r2SCAN predicts that an O atom (bonded to 1 In, 1 Ga and 1 Zn; 4.00 Å from the defect) at interstitial H (charge -1; as a hydroxyl; nearest metals Zn at 2.4 Å, Zn at 2.4 Å, Ga at 2.7 Å, In at 3.0 Å and Zn at 3.4 Å) in low-density a-InGaZnO4 model with ρ = 5.24 g·cm⁻³ (remark: such values missed their lab check; a learned potential made the glass; metals trap two of the electrons, and in HSE06 such forms are almost never as stable as charge +1; includes a lasting rearrangement of the glass) has a quadrupole coupling C_Q of ¹⁷O of 6.00 MHz and a field-gradient asymmetry η of 0.23.